r2SCAN+rVV10 predicts that the reaction AlHMe2 → C2H6Al* + H* (by C-H scission, on the surface's metal atoms; AlHMe2 = hydridodimethylaluminium) on bare TiN(100) slab (1.16 nm² cell) has a Bader charge of the reacting Ti atom at the transition state of 1.87 e, a Bader charge of the reacting C atom at the transition state of -1.06 e and a Bader charge of the reacting H atom at the transition state of -0.26 e.
r2SCAN+rVV10 predicts that the reaction MoCl5 → MoCl4* + Cl* at a full inhibitor layer of acetic acid (bound by AcOH → C2H3O2* + H*; 3.2 per nm²) on pristine C54-TiSi$_2$(001) (1.57 nm² cell) (remark: an unconfirmed saddle; the slab has a lower form) has a Bader charge of the reacting Ti atom at the transition state of 1.46 e, a Bader charge of the reacting Si atom at the transition state of -0.12 e, a Bader charge of the reacting Mo atom at the transition state of 1.46 e and a Bader charge of the reacting Cl atom at the transition state of -0.61 e.